First-principles data

formula  space group  system  functional  remark  E$_f$ [eV]
Rb2AgBr3Cl  Amm2  neutral Rb vacancy, 28-atom cell, from the pure elements  MS-PBEl  doubtful: it includes the strain energy of another functional's geometry  3.76